compound, space group, method, enthalpy of formation [eV/atom]
GaPt6Sr2Ge, "C2/m, no. 12", DFT-r2SCAN, -0.76
InCo2U2, "P4/mbm, no. 127", DFT-r2SCAN, -0.07
Na3Cd2NpSe6, C2/m, r2SCAN+rVV10, -1.14
VGaRbF6, "P312, no. 149", r2SCAN+U, -3.01
Cu2Ir7La3, "R-3m, no. 166", DFT-r2SCAN, -0.59
Zn6Au8Ag, "R-3, no. 148", DFT-r2SCAN, -0.15
ZrLaAs, "I4/mmm, no. 139", DFT-r2SCAN, -1.13
BiLaS, "P4/nmm, no. 129", r2SCAN+rVV10, -1.73
HfAg2S3, "C2/m, no. 12", DFT-r2SCAN, -0.91
Lu2O2(CO3), Cmcm, DFT-r2SCAN, -3.00
HfInNaCl6, "P-31c, no. 163", r2SCAN+rVV10, -1.92
In4Au3RhBa2, "P-4m2, no. 115", DFT-r2SCAN, -0.59
UTlK2Te4, "P2/m, no. 10", r2SCAN+rVV10, -0.94
C8H14Cl4O5Sn2, P-1, r2SCAN+rVV10, -0.49
PuTiO3Cl, C2/m, r2SCAN+U, -3.25
CuPd2Cl6, C2/c, r2SCAN+U+rVV10, -0.62